[HSE06 on r²SCAN+rVV10 geometries] a free-standing (100) film of 6 cation layers cut from antipolar orthorhombic (Pbca) Hf0.5Zr0.5O2, indexed on a 10.0 × 5.2 × 5.1 Å cell, Hf and Zr in alternate planes, with 1 HCl taken up on each face per 27 Å² cell (remark: this method missed its lab check; sensitive to the arrangement of H; the k-mesh can miss a band edge): ionisation energy I from bulk E_v (mean of top and bottom faces) = 9.14 eV